Computed values

Q: What does DFT-r2SCAN give for Ru [Fm-3m, cubic] (biaxial tension, ε<sub>xx</sub> = ε<sub>yy</sub>, σ<sub>zz</sub> = 0, z ⊥ (100)) (remark: run without spin, though a magnetic state lies lower at the highest stress; past the first instability in r2SCAN)?
A: The average in-plane true stress at 13% biaxial strain is 31.8 GPa and the average in-plane true stress at 14% biaxial strain is -9.78 GPa.